Q: What does DFT-r2SCAN give for Y3Pd4Ga2 (C2/m)?
A: The volume is 19.9 Å³ per atom.

Q: What does DFT-r2SCAN give for Cu2AuGa (I-4m2)?
A: The mean interband ε2 from 800 to 2500 nm is 30.

Task: estimate the DFT-r2SCAN result for Na3BiSiO4(CO3) (P21/m).
Answer: hole mass (along b) 0.35 m_e, hole mass (at 5° from a) 6.0 m_e and hole mass (at 5° from the normal to the ab plane) 13 m_e

Task: estimate the r2SCAN shifted to the HSE06 gap result for La3CuAl2O9 (P-3m1).
Answer: refractive index at long wavelengths 2.22, electronic permittivity 4.94, refractive index at 589 nm 2.36, birefringence at long wavelengths 0.055, birefringence at 589 nm 0.104 and onset of direct absorption at 1 per μm 2.75 eV

Q: What does DFT-r2SCAN give for NbWIr2 (P4/mmm)?
A: The shear modulus is 153 GPa, the Young's modulus is 396 GPa, the Poisson ratio is 0.29, the density is 17.9 g/cm³, the hydrostatic bulk modulus is 316 GPa and the universal anisotropy index is 0.93.

Task: estimate the DFT-r2SCAN result for WRuB4 (P-6m2).
Answer: shear modulus 223 GPa, Young's modulus 541 GPa, Poisson ratio 0.21, density 9.89 g/cm³, hydrostatic bulk modulus 309 GPa and universal anisotropy index 0.48

Task: estimate the r2SCAN+rVV10 result for Cs2SrPbBr6 (P4/mmm).
Answer: computed band gap 2.56 eV

Q: What does DFT-r2SCAN give for Cu2AuSn (Ama2)?
A: The nearest neighbours (Cu–Cu) is 2.55 Å, the nearest neighbours (Cu–Sn) is 2.67 Å and the nearest neighbours (Cu–Au) is 2.69 Å.

Task: estimate the DFT-r2SCAN result for TlGd(PO4)2 (I-4m2).
Answer: mean Bader basin volume (Tl) 14.2 Å³, mean Bader basin volume (Gd) 13.5 Å³, mean Bader basin volume (P) 2.8 Å³ and mean Bader basin volume (O) 14.2 Å³

Q: What does r2SCAN+U give for CaMnRuO6 (P312)?
A: The volume is 12.1 Å³ per atom.

Task: estimate the DFT-r2SCAN result for Sc2CoGaC (P4/mmm).
Answer: unscreened plasma energy of free electrons 3.17 eV, lowest plasmon 15.49 eV, sunlight absorbed by an opaque piece 47 %, daylight through a 10 nm film 25 % and mean interband ε2 from 800 to 2500 nm 24

Task: estimate the DFT-r2SCAN result for TaNb2W (P2/m).
Answer: interband ε2 (3 eV) 19 and interband ε2 (5 eV) 21

Q: What does DFT-r2SCAN give for TaNbSi2As2 (P4mm)?
A: The absorption of a small sphere in water (400 to 700 nm) is 6.5 μm²/μm³ and the absorption of a small sphere in water (700 to 1350 nm) is 3.7 μm²/μm³.

Q: What does r2SCAN+rVV10 give for C16H14N2OS (P21)?
A: The distance to the next valence band is 0.00 eV.

Task: estimate the DFT-r2SCAN result for Ti4Pd4Au (I4/mmm).
Answer: permittivity at 633 nm (ε1) 6.5 and permittivity at 633 nm (ε2) 25

Task: estimate the DFT-r2SCAN result for CaGaGe3 (P21/m).
Answer: colour CIELAB (L*) 74, colour CIELAB (a*) 0.00, colour CIELAB (b*) -2 and colour CIELAB (C*) 2

Task: estimate the r2SCAN+U+rVV10 result for C4H6K2MoO11 (P21).
Answer: mean Bader basin volume (K) 19.6 Å³, mean Bader basin volume (Mo) 8.9 Å³, mean Bader basin volume (H) 4.1 Å³, mean Bader basin volume (C) 6.2 Å³ and mean Bader basin volume (O) 15.6 Å³

Q: What does DFT-r2SCAN give for YPt4In6 (I-42m)?
A: The volume is 22.0 Å³ per atom.

Task: estimate the DFT-r2SCAN result for In24Sn5 (I-43m).
Answer: formation energy 0.05 eV per atom

Task: estimate the r2SCAN+rVV10 result for Ca3PI3 (I4132).
Answer: mean Bader basin volume (Ca) 14.5 Å³, mean Bader basin volume (P) 40.3 Å³ and mean Bader basin volume (I) 48.8 Å³

Q: What does DFT-r2SCAN give for BaTl2 (P63/mmc)?
A: The shear modulus is 20.1 GPa, the Young's modulus is 49.5 GPa, the Poisson ratio is 0.23, the density is 8.73 g/cm³, the hydrostatic bulk modulus is 29.5 GPa and the universal anisotropy index is 0.51.

Task: estimate the r2SCAN+rVV10 shifted to the HSE06 gap result for KBeVTe3 (P21/m).
Answer: refractive index at long wavelengths 3.20, electronic permittivity 10.2, refractive index at 589 nm 3.10, birefringence at long wavelengths 0.791, birefringence at 589 nm 0.186 and onset of direct absorption at 1 per μm 0.64 eV

Task: estimate the r2SCAN shifted to the HSE06 gap result for La4MnOS6 (P63mc).
Answer: refractive index at long wavelengths 2.46, electronic permittivity 6.07, refractive index at 589 nm 2.59, birefringence at long wavelengths 0.027, birefringence at 589 nm 0.037 and Abbe number 16

Q: What does DFT-r2SCAN give for Sr3Ag2In7 (R-3m)?
A: The formation energy is -0.43 eV per atom.

Q: What does DFT-r2SCAN give for Y5As3 (P63/mcm)?
A: The states at the Fermi level is 0.67 per eV per atom.

Q: What does DFT-r2SCAN give for AgHg2PO4 (Pbam)?
A: The bulk modulus is 70 GPa.

Task: estimate the DFT-r2SCAN result for Cs3CaHg2F9 (P-3m1).
Answer: mean Bader charge (Cs) 0.92 e, mean Bader charge (Ca) 1.66 e, mean Bader charge (Hg) 1.31 e and mean Bader charge (F) -0.78 e

Task: estimate the r2SCAN+rVV10 result for K3Sc3ZrSe8 (R-3m).
Answer: energy above hull 1 meV/atom, cohesive energy 4.70 eV/atom and density 3.99 g/cm³

Task: estimate the DFT-r2SCAN result for Sr3MgZn (Cmcm).
Answer: interband ε2 (3 eV) 4.9 and interband ε2 (5 eV) 1.4

Task: estimate the DFT-r2SCAN result for Ti4VFe3 (P4/mmm) (remark: metallic, and in good metals electrons carry most of the heat).
Answer: bulk over shear modulus 1.81, longitudinal sound speed 6.84 km/s, transverse sound speed 3.85 km/s, mean sound speed 4.29 km/s, Debye temperature 537 K and minimum lattice thermal conductivity 1.4 W/(m K)

Q: What does DFT-r2SCAN give for RbKTeO4 (Ama2)?
A: The mean Bader charge (Rb) is 0.88 e, the mean Bader charge (K) is 0.89 e, the mean Bader charge (Te) is 3.11 e and the mean Bader charge (O) is -1.22 e.

Q: What does r2SCAN+rVV10 give for KNa4GeAs3 (Pnma)?
A: The quadrupole coupling size (Ge) is 64.7 MHz and the highest NQR line (Ge) is 10.8 MHz.